Simulation summary

amorphous InGaZnO4 of low density (5.53 g/cm³), O atom (bonded to 1 In, 1 Ga and 2 Zn; 2.44 Å from the defect) at an O vacancy holding two H (charge 0; as two H on metals; the missing O was bonded to 2 In, 1 Ga and 1 Zn; nearest metals Ga at 1.7 Å, Zn at 2.1 Å, In at 2.5 Å, In at 2.8 Å and Ga at 2.9 Å) / r2SCAN (remark: not checked against measurements; a learned potential made the glass; with the core hole its sign may differ) / O 1s XPS binding energy shift (initial-state approximation) referenced to the mean of all O sites in the defect-free film: 0.31 eV / O 1s binding energy shift without final-state effects, relative to the same atom in the absence of the defect: 0.24 eV